Calculated properties

[isotropic Eliashberg theory in r2SCAN] La3Pt4Zn4 [Immm]: superconducting T_c within the isotropic approximation to Eliashberg theory = 0.5 K
[isotropic Eliashberg theory in PBEsol] Ag2TlSb (silver thallium antimonide) [P-6m2, no. 187]: superconducting T_c within the isotropic approximation to Eliashberg theory = 0.8 K
[isotropic Eliashberg theory in PBEsol] NaLi2P2 [I4/mmm]: superconducting T_c within the isotropic approximation to Eliashberg theory = 0.0 K
[isotropic Eliashberg theory in PBEsol] BaCa2PtAu3 intermetallic [Imm2, no. 44]: superconducting T_c within the isotropic approximation to Eliashberg theory = 0.0 K
[isotropic Eliashberg theory in PBEsol] BaAgSn3 intermetallic [I4mm, no. 107]: superconducting T_c within the isotropic approximation to Eliashberg theory = 0.0 K
[isotropic Eliashberg theory in PBEsol] δ′-niobium(III) nitride: superconducting T_c within the isotropic approximation to Eliashberg theory = 0.0 K [experiment: NbN (phase not stated): superconducting temperature = 16 K]
[isotropic Eliashberg theory in PBEsol] ScWC2 (scandium tungsten carbide) [P63/mmc, no. 194]: superconducting T_c within the isotropic approximation to Eliashberg theory = 34.1 K
[isotropic Eliashberg theory in PBEsol] cupric telluride (CuTe) [F-43m, no. 216]: superconducting T_c within the isotropic approximation to Eliashberg theory = 1.0 K
[isotropic Eliashberg theory in PBEsol] A15 Nb3Te: superconducting T_c within the isotropic approximation to Eliashberg theory = 2.8 K [experiment: superconducting temperature = 2.5 K (A15)]
[isotropic Eliashberg theory in PBEsol] Zr2CO [R-3m, no. 166]: superconducting T_c within the isotropic approximation to Eliashberg theory = 1.4 K
[isotropic Eliashberg theory in PBEsol] palladium monohydride (PdH) [P42/mmc, no. 131]: superconducting T_c within the isotropic approximation to Eliashberg theory = 0.7 K [experiment: PdH (Fm-3m): superconducting temperature = 9 K (approximate, H/Pd about 1)]
[isotropic Eliashberg theory in PBEsol] ScGeH [Cmcm]: superconducting T_c within the isotropic approximation to Eliashberg theory = 0.3 K
[isotropic Eliashberg theory in PBEsol] La6ScTl [Fm-3m]: superconducting T_c within the isotropic approximation to Eliashberg theory = 3.7 K
[isotropic Eliashberg theory in PBEsol] Li3Pb intermetallic [Fm-3m, no. 225]: superconducting T_c within the isotropic approximation to Eliashberg theory = 0.5 K
[isotropic Eliashberg theory in PBEsol] RaPd2P (radium palladium phosphide) [P4/nmm, no. 129]: superconducting T_c within the isotropic approximation to Eliashberg theory = 1.1 K
[isotropic Eliashberg theory in PBEsol] titanium monosilicide (TiSi) [Cmcm, no. 63]: superconducting T_c within the isotropic approximation to Eliashberg theory = 0.0 K
[isotropic Eliashberg theory in PBEsol] LiCd [Pm-3m]: superconducting T_c within the isotropic approximation to Eliashberg theory = 0.4 K
[isotropic Eliashberg theory in PBEsol] Nb5W intermetallic [P-3m1, no. 164]: superconducting T_c within the isotropic approximation to Eliashberg theory = 7.3 K
[isotropic Eliashberg theory in r2SCAN] Ca3InN (calcium indium nitride) [Pm-3m, no. 221]: superconducting T_c within the isotropic approximation to Eliashberg theory = 0.0 K
[isotropic Eliashberg theory in PBEsol] Nb2MoB2 (niobium molybdenum boride) [P4/mbm, no. 127]: superconducting T_c within the isotropic approximation to Eliashberg theory = 0.0 K
[isotropic Eliashberg theory in PBEsol] TiNb4MoSn2 intermetallic [P-4m2, no. 115]: superconducting T_c within the isotropic approximation to Eliashberg theory = 19.5 K
[isotropic Eliashberg theory in PBEsol] LiTa2S4 (lithium tantalum sulfide) [P-3m1, no. 164]: superconducting T_c within the isotropic approximation to Eliashberg theory = 0.7 K
[isotropic Eliashberg theory in PBEsol] LaPdSi3 [I4mm]: superconducting T_c within the isotropic approximation to Eliashberg theory = 0.3 K [experiment: superconducting temperature = 2.6 K (BaNiSn3 type)]
[isotropic Eliashberg theory in PBEsol] L12 La3In: superconducting T_c within the isotropic approximation to Eliashberg theory = 10.8 K [experiment: superconducting temperature = 10.4 K (maximum reported value)]